Calculated properties

| compound | symmetry | system | functional | result |
|---|---|---|---|---|
| AlB3N2Sb2 | Pmm2 | - | rVV10 | density ρ 3.872 g/cc; average nearest-neighbour interatomic distance 1.738 Å; lattice parameter a 2.683 Å; b 6.341 Å; unit cell dimension c 8.342 Å; average first-shell bond length around the Sb site 2.447 Å |
| TaMnB2 | Amm2 | -0.75% (010) biaxial strain | PW91 | ⟨vF⟩ 3.085 10⁵ m/s |